## ZnTe (F-43m), Sc on Zn's site, net spin 0 μB at charge +1 and 1 μB at charge 0
r2SCAN results
remark: such barriers missed their lab check, and real ones can be far lower
classical e⁻ capture barrier (CCD curve crossing, q$_{initial}$ = +1): 0.04 eV
Marcus electron-capture barrier, q = +1: 0.04 eV

## diamond cubic elemental silicon, gallium substitutional complexed with a gold substitutional, charge 0, spin 1, about C3v symmetry, nucleus: Si with 4 Si at 2.36 to 2.37 Å, 5.82 Å from the atom with the most spin, mean of 3 alike
DD-PBE0 on HSE06 geometries results
remark: the ground state is unsure; the isotropic part lacks core polarization
isotropic part of the ²⁹Si hyperfine tensor: -5.26 MHz
anisotropic ²⁹Si hyperfine constant b (A∥ = a + 2b): -1.42 MHz

## IrAl (Pm-3m), K on Al's site
r2SCAN results
K Bader charge: 0.51 e
atomic magnetic moment of potassium: 0 Bohr magnetons
relaxation volume: 10.3 Å^3
closest K-Ir contact: 2.73 angstrom
closest K-Al contact: 3.00 angstrom

## non-crystalline In-Zn oxide of metal composition In:Zn = 5:1, In atom (bonded to 6 O at 2.13 to 2.33 Å), defect-free, quenched sample 4
LAK on r²SCAN geometries results
remark: such values missed their lab check, which had only other elements; a learned potential made the glass
quadrupole coupling constant C_Q of ¹¹⁵In: 135 MHz

## zinc-blende GaP (F-43m), Pt on Ga's site, charge -2, spin 1/2, about Cs symmetry, nucleus: P with 1 Pt at 2.32 Å and 3 Ga at 2.33 to 2.34 Å, 2.32 Å from the atom with the most spin
PBEsol on HSE06 geometries results
integrated spin magnetization in the atom's Voronoi volume: 0.180 electrons

## SiC (P63mc), interstitial N at the C core of the basal 90° Shockley partial, 4H polytype, Burgers vector 1/3⟨1-100⟩, line along ⟨11-20⟩, glide plane (0001), core structure: glide set, with the double-period reconstruction, one defect per 12.3 Å of line
r2SCAN results
remark: not checked against measurements
core-site defect level (+1/0) above bulk E$_v$: 0.98 eV
core-site defect level (0/-1) above bulk E$_v$: 2.05 eV
ε(+3/+1) − E$_{VBM}$ in the bulk: 0.36 eV
ε(+1/0) − E$_{VBM}$ in the bulk: 0.58 eV
ε(0/-1) − E$_{VBM}$ in the bulk: 1.67 eV

## Al(111)/wz-AlN(0001)/Al(111) heterostructure under short-circuit conditions, 12 cation planes thick, fcc Al strained to fit the film, abrupt single-domain model
r²SCAN+rVV10 results
remark: the same calculation in HSE06 missed its lab check; an electrode reconstructed
E$_C$ − E$_F$ at the interface that the polarisation points away from: 2.23 eV
electron Schottky barrier height with polarization pointing toward the interface: 2.35 eV
depth of the valence-band maximum below the electrode Fermi level (P away from the interface): 2.70 eV
hole injection barrier at the electrode to which the polarization points: 2.58 eV

## amorphous Ga2O3, O atom (bonded to 3 Ga; 3.54 Å from the defect) at an O vacancy (charge 0; the missing O was bonded to 3 Ga; nearest metals Ga at 1.6 Å, Ga at 1.7 Å, Ga at 1.8 Å, Ga at 3.2 Å and Ga at 3.4 Å)
r2SCAN results
remark: not checked against measurements; a learned potential made the glass; with the core hole its sign may differ
O 1s binding energy shift in the initial-state approximation, relative to the O mean in the pristine film: 0.20 eV
initial-state contribution to the O 1s binding energy shift, referenced to the same atom with no defect present: -0.21 eV

## SiH$_4$* dissociation to SiH$_3$* + H* over Si-precovered, Si-terminated NbSi$_2$(10$\bar{1}$2) (13.7 adatoms/nm²), 1.53 nm² cell
harmonic transition-state theory on r²SCAN+rVV10//rev-vdW-DF2 results
remark: the same calculation in rev-vdW-DF2 missed its lab check on clean surfaces' barriers; the layer has a lower arrangement that the search missed
log₁₀ of the forward rate constant k$_f$ (s⁻¹) at 200 °C: 5.8
log₁₀ of the forward rate constant k$_f$ (s⁻¹) at 300 °C: 6.7
log₁₀ of the forward rate constant k$_f$ (s⁻¹) at 400 °C: 7.3
log10 of the reverse rate constant in s⁻¹ at 300 °C, per site at unit coverages: -1.1
reactive sticking coefficient at 300 °C (log10): -4.7

## bare (111)-oriented silver surface, ordered monolayer of the phosphonic acid C10H6F17O3P (R-PO(OH)2 → RPO3* + H2, R = 1H,1H,2H,2H-perfluorodecyl), 2.32 molecules per nm², 1 per cell
rev-vdW-DF2 results
remark: this kind of calculation missed its lab check; such tilts were far too large
chain tilt with respect to the substrate normal: 57 degrees

## gaseous SnMe(NMe2)2, name: bis(dimethylamido)(methyl)tin
G0W0@ωB97X-D3(BJ)//ωB97X-D3(BJ) results
remark: not checked against measurements
E$_B$ of occupied level 7 (numbered from the HOMO, degenerate levels grouped): 10.7 eV
E$_B$ of occupied level 8 (numbered from the HOMO, degenerate levels grouped): 11.0 eV
E$_B$ of occupied level 9 (numbered from the HOMO, degenerate levels grouped): 12.8 eV
E$_B$ of occupied level 10 (numbered from the HOMO, degenerate levels grouped): 13.4 eV
E$_B$ of occupied level 11 (numbered from the HOMO, degenerate levels grouped): 13.6 eV
E$_B$ of occupied level 12 (numbered from the HOMO, degenerate levels grouped): 13.9 eV

## non-crystalline In-Zn oxide of metal composition In:Zn = 1:2, O atom (bonded to 2 In and 2 Zn; 3.70 Å from the defect) at interstitial H (charge +1; as a hydroxyl; nearest metals Zn at 2.4 Å, Zn at 2.4 Å, Zn at 2.5 Å, Zn at 2.6 Å and In at 2.8 Å)
r2SCAN results
remark: not checked against measurements; a learned potential made the glass; without the cell's charged background, about 0.2 eV higher per unit of positive charge; with the core hole its sign may differ
O 1s binding energy shift in the initial-state approximation, relative to the O mean in the pristine film: -0.15 eV
initial-state contribution to the O 1s binding energy shift, referenced to the same atom with no defect present: -0.03 eV

## third transition state in the aqueous cleavage of the Ge-Ge bond of Ge(GeH3)(OH)2-GeH3 (a cluster model of germanium) by HF2⁻, 1 further explicit water, etchant at 1 mol/L, associative path; at this point: 2 H transfers
ωB97M-V/SMD//B3LYP-D4 results
intrinsic atomic orbital partial charge on the central germanium atom: 1.37 e
IAO partial charge of the leaving germanium atom: -0.14 e

## initially bare monoclinic HfO2(-111), then modified (added HCl: 3.1 per nm²), recoil ejection of HfCl from the surface, kick along the outward normal to the group HfCl as a whole, which has 5 Hf-O bonds to the surface and whose Hf lies 2.47 Å below the highest atom, 1.31 nm² cell at 0 K, one trajectory after a recoil of 25.35 eV, the departing fragment being the kicked atoms with any ligands that hung on them, less any that have broken away
r²SCAN molecular dynamics results
height gained by the departing fragment at t = 277.3 fs: 6.51 angstrom
height gained by the departing fragment at t = 317.8 fs: 7.01 angstrom

## wurtzite aluminium nitride (P6$_3$mc), nitrogen vacancy complexed with a zirconium atom occupying an aluminum lattice site, charge -1, spin 1/2, about Cs symmetry, nucleus: Al with 3 N at 1.91 to 1.95 Å, 2.75 Å from the atom with the most spin
HSE06 results
²⁷Al C$_Q$: -8.00 MHz
quadrupolar asymmetry parameter η$_Q$: 0.63
integrated spin magnetization in the atom's Voronoi volume: 0.059 electrons
s-projected spin magnetization within the atom's PAW sphere: -0.005 electrons
d-projected spin magnetization within the atom's PAW sphere: 0.008 electrons

## low-cristobalite SiO$_2$(101) carrying 4.9 single (Q³) SiOH groups per 100 Å², reaction O-GaMe2* + Me2NNH2 → O-GaMe(NHNMe2)* + CH4 (co-reactant's ligand exchange; following O-H* + GaMe3 → O-GaMe2* + CH4; the grafted Ga is bonded to one O and one OH of the surface), 1.63 nm² cell
rev-vdW-DF2//r²SCAN+rVV10 results
remark: not checked against measurements; includes a rearrangement of the surface
initial-state adsorption energy ΔE$_{ads}$ (negative if energetically favourable): -1.22 eV

## Ge (Fd-3m), W on Ge's site at the 90° Shockley partial, Burgers vector 1/6⟨112⟩, line along ⟨110⟩, glide plane (111), core structure: glide set, with the double-period reconstruction, one defect per 16.1 Å of line
HSE06 on r²SCAN geometries results
remark: the same calculation in r2SCAN missed its lab check in Si; an electronic state is unsure
defect–dislocation interaction energy, attraction counted as positive, Fermi energy 0.04 eV above the valence band edge: 0.75 eV
defect–dislocation interaction energy, attraction counted as positive, Fermi energy 0.61 eV above the valence band edge: 1.40 eV

## C_Si–F complex near the interface between SiO$_2$ and the polar faces of 4H-SiC, 3.2 Å into the 4H-SiC from interface 1, the Si face, (0001), of 4H-SiC against SiO2
r2SCAN results
remark: one site in one model; includes a wider rearrangement of the stack; its depth differs with its charge; the same calculation in HSE06 missed its lab check
trap energy E$_T$ − E$_V$ for the +3/+1 transition, with E$_V$ of 4H-SiC: 0.16 eV

## initially bare ZrN(100), after adsorbing 9.5 I per nm², reaction I(g) → I(surface), 0.84 nm² cell
RPBE//r²SCAN+rVV10 results
remark: not checked against measurements
average reaction energy from zero to this coverage: -1.65 eV

## free-standing brookite TiO$_2$ nanosheet with (210) faces and 4 cation layers, indexed on a 9.2 × 5.4 × 5.1 Å cell, with 4 H2O taken up on each face per 73 Å² cell
r²SCAN+rVV10 results
remark: not checked against measurements; sensitive to the arrangement of H
effective coordination number CN_eff for cation plane 1, starting from the termination with the higher vacuum level: 5.5
effective coordination number CN_eff for cation plane 2, starting from the termination with the higher vacuum level: 5.8
effective coordination number CN_eff for cation plane 3, starting from the termination with the higher vacuum level: 5.8
effective coordination number CN_eff for cation plane 4, starting from the termination with the higher vacuum level: 5.5

## anatase TiO2 with 2 In for Ti and 1 Mo for Ti in 16 formula units, lowest arrangement found, stress-free, space group C2, the ideal anatase cell's axes a ≤ b
PBEsol results
remark: not checked against measurements; functionals disagree on whether it's polar; the cell is polar, so this may be a frozen ferroelectric's response; includes local shifts around the defects
ionic dipole moment per unit volume from formal charges: 1.9 μC/cm2

## α-aluminium oxide, tantalum atom occupying an aluminum lattice site, charge +2
r²SCAN + T-matrix results
remark: not checked against measurements; the defect's scattering is probably a little low; a charged defect's resonance can depend on the cell's size
frequency of the lowest phonon-scattering resonance, sharp or broad, determined from scattering phase shifts: 3.6 THz

## pristine MgO(100) surface, ligand transfer O* + POCl3 → O-POCl2* + Cl*, which hands Cl to a top Mg atom (originally bonded to 5 O), 1.41 nm² cell
r²SCAN+rVV10 results
product-state length of the new Cl-Mg bond: 2.39 angstrom
product-state length of the new P-O bond: 1.55 angstrom

## bare (110)-oriented molybdenum surface, ordered monolayer of the carboxylic acid C8H8O2 (R-COOH → RCOO* + ½ H2, R = benzyl), 3.58 molecules per nm², 1 per cell
r²SCAN+rVV10 on rev-vdW-DF2 geometries results
remark: not checked against measurements
work function Φ of the uncoated substrate: 4.76 eV

## parallel MoSi$_2$N$_4$ bilayer sliding from AbBcBbA BcCaCcB to AbBcBbA CaAbAaC stacking, under a vertical pressure of 1 GPa, sites lettered from the bottom, anions in capitals
LDA results
remark: not checked against measurements
a (constrained to the monolayer lattice constant a$_{ML}$): 2.878 angstrom
change in the electrostatic potential step (top vacuum minus bottom vacuum): -356.7 mV
switchable 2D polarisation (half the magnitude of the change in vertical dipole per unit area): 1.579 pC/m
barrier to relative in-plane translation of the layers: 14.04 meV per unit cell
energy barrier per unit area for interlayer sliding: 1.956 meV/Å²
peak shear stress between the layers: 591 MPa

## Si0.5Ge0.5(100), with OH on each dimer's Si and H on its Ge, on alternate sides of the row, Al atom (in C4H10Al; bonded to 2 C, and to O of the surface) of reacted AlEt3 (split into C4H11AlO (with OH from the slab, with no bond to the surface) and C2H5 (on Si)), coverage 0.82 per nm²
PBEsol ΔSCF on r²SCAN+rVV10 geometries results
remark: not checked against measurements; one random arrangement of the alloy; other products may be lower
aluminum 2p3/2 binding energy minus that of aluminum bonded to 3 carbon atoms in gaseous AlEt3: -0.53 eV

## ZrSi$_2$ (zirconium disilicide) (Cmcm), helium hopping between interstitial positions, at the highest saddle for diffusion within the (010) plane, He next to 1 Zr and 2 Si, host Si displaced off the lattice sites
r2SCAN results
He Bader charge: -0.12 e
He Bader volume: 4.7 Å^3

## transition state no. 3 for the aqueous hydrolysis of the Ge-O bond in the GeO cluster model Ge(OH)-OGeOH by H2O, 3 further explicit waters, in pure water, associative path; at this point: Ge-O forms and Ge-O breaks
B3LYP-D4/C-PCM results
germanium–oxygen separation along the bond to the leaving group: 2.219 angstrom
abs(ν$_{imag}$): 41 cm⁻¹
forming Ge–O bond distance: 3.019 angstrom
angle θ between the incipient bond and the bond to the leaving group (LG): 171 degrees

## HfZrO4 (Pc), F on O's site next to interstitial H, on the O site with 1 Hf + 2 Zr neighbours at a mean 2.11 Å, net spin 1 μB at charge +1 and 0 μB at charge 0, in a metastable form at charge 0
HSE06 results
remark: one charge is never the lowest (negative U); such values missed their lab check
energy released on relaxing charge state +1 from the equilibrium geometry of charge state 0 to its own: 1.28 eV
Huang–Rhys factor in charge state +1, starting from the geometry of charge state 0: 48
ħω_eff, charge state q = +1, along the +1/0 configuration coordinate: 22 meV
ħω_eff, charge state q = 0, along the +1/0 configuration coordinate: 25 meV

## Aurivillius-phase SBT (Cmc2$_1$), cadmium atom occupying a tantalum lattice site, with the pure elements as reservoirs
HSE06 results
remark: a hybrid suits this metal reservoir poorly; not checked against measurements
formation energy (E$_F$ = E$_g$/2): 9.48 eV
most stable charge state with the Fermi level at midgap: -3 e
E$_{form}$ at the VBM (q = +2): 10.21 eV
E$_{form}$ at the VBM (q = +1): 10.69 eV
E$_{form}$ at the VBM (q = 0): 11.21 eV
E$_{form}$ at the VBM (q = -3): 15.12 eV

## reaction MoO$_2$Br$_2$* → MoO$_2$Br* + Br* on Si-terminated tetragonal MoSi$_2$(112) precovered with 6.5 CH$_3$ per nm², 1.24 nm² cell
rev-vdW-DF2 results
remark: the layer has a lower arrangement that the search missed; the saddle has no imaginary mode on a rigid slab; the surface itself rearranges; the layer rearranges into a higher form than its reference, and a lower one may exist; may include a further rebuilding of the surface
breaking Mo-Br bond distance at the TS: 3.78 angstrom
transition-state net Bader charge of the adsorbate: -3.38 e
ZPVE correction to the forward barrier height: -0.01 eV

## non-crystalline In-Zn oxide of metal composition In:Zn = 1:5, O atom (bonded to 1 In and 3 Zn; 3.37 Å from the defect) at interstitial H (charge -1; as a hydroxyl; nearest metals Zn at 2.5 Å, Zn at 2.6 Å, Zn at 2.6 Å, Zn at 2.7 Å and In at 2.7 Å)
HSE06 on r²SCAN geometries results
remark: such values missed their lab check; a learned potential made the glass; it may ionize in a larger cell; metals trap two of the electrons, and in HSE06 such forms are almost never as stable as charge +1; includes a lasting rearrangement of the glass
¹⁷O quadrupolar coupling constant C_Q: 4.28 MHz